Simulation summary

[DFT (r2SCAN)] copper zinc hafnium sulfide (Cu2ZnHfS4) (P-42m, no. 111): bulk modulus B0 = 80 GPa
[r2SCAN+rVV10] Mg-Sc-Pd-Ga compound MgScPd4Ga2 (P4/mmm, no. 123), Pd-site Cu, 1 in every 16 substituted (remark: doubtful: it includes the strain energy of another functional's geometry): substitutional energy = 1.1 eV
[TASK] Ru2GaB (C2/c), Pt substituting for Ru, 1 in 12: N(E) within ~0.4 eV of EF = 0.414 states/eV per atom
[N12] nickel germanide (NiGe4) (P4/nbm, no. 125), (101) slab, 3.8-Å-thick slab (remark: doubtful): N(E) within ~0.2 eV of EF = 0.559 states/eV per atom
[WC+SOC] gallium sulfide (Ga3S4) (I41/amd, no. 141), Ga-site Cd (4-fold site), 1 in every 12 substituted: N(E) within ~0.4 eV of EF = 0.232 states/eV per atom
[DFT-PBEsol] Pt-Pd-Sn compound Pt2Pd8Sn (C2/m, no. 12), (001) slab, 5.9-Å-thick slab: surface energy = 2.2 J/m^2
[PET-OMat-S (machine-learned potential)] cobalt titanium silicide (CoTi2Si2) (P4/mbm, no. 127): minimum optical phonon frequency ω_min at the Γ point (imaginary modes negative) = 120.4 cm⁻¹
[PBEsol+DMFT] Ti4CoZn3 (P4/mmm), (110) surface, 4.3 Å film: largest paramagnetic-state d-shell local moment at long times = 0.964 μ_B, largest instantaneous d-shell moment m_inst = 1.934 μ_B, mass enhancement m*/m = 1.724